DFT results

1. amorphous In-Ga-O with In:Ga = 1:5, O atom (bonded to 1 In and 2 Ga; 2.49 Å from the defect) at an O vacancy holding two H (charge 0; as two H on metals; the missing O was bonded to 1 In and 3 Ga; nearest metals Ga at 2.1 Å, Ga at 2.1 Å, In at 2.3 Å, Ga at 2.8 Å and In at 3.5 Å): HSE06 on r²SCAN geometries (remark: such values missed their lab check; a learned potential made the glass) quadrupole coupling C_Q of ¹⁷O 3.66 MHz
2. amorphous In-Zn oxide (In:Zn = 5:1), O atom (of a hydroxyl; neighbours In at 2.10 Å (which has 4 O), In at 2.29 Å (6 O), In at 2.38 Å (6 O); H at 1.002 Å; 1.0 Å from the defect) at interstitial H (charge +1; as a hydroxyl; nearest metals In at 2.5 Å, In at 2.7 Å, In at 2.8 Å, In at 2.8 Å and In at 2.9 Å): LAK on r²SCAN geometries (remark: such values missed their lab check; a learned potential made the glass; the sign means little, as η is near 1) quadrupole coupling C_Q of ¹⁷O -4.59 MHz, field-gradient asymmetry η 0.88
3. amorphous In-Ga-Zn oxide (In:Ga:Zn = 1:4:1), O atom (bonded to 3 Ga; 3.03 Å from the defect) at an O vacancy (charge +2; the missing O was bonded to 3 Ga; nearest metals Ga at 1.8 Å, Ga at 2.1 Å, Ga at 2.3 Å, In at 2.8 Å and Ga at 3.3 Å): LAK on r²SCAN geometries (remark: such values missed their lab check; a learned potential made the glass; includes a lasting rearrangement of the glass) quadrupole coupling C_Q of ¹⁷O -4.67 MHz
4. amorphous InGaZnO4 (cooled at 3 K/ps), O atom (bonded to 1 In, 2 Ga and 1 Zn; 3.39 Å from the defect) at interstitial H (charge -1; as H on metal; nearest metals Ga at 1.7 Å, Zn at 1.9 Å, Ga at 2.4 Å, Ga at 2.6 Å and Ga at 3.2 Å): r2SCAN meta-GGA (remark: such values missed their lab check; a learned potential made the glass; usually not the lowest form at this charge) quadrupole coupling C_Q of ¹⁷O -2.19 MHz, field-gradient asymmetry η 0.65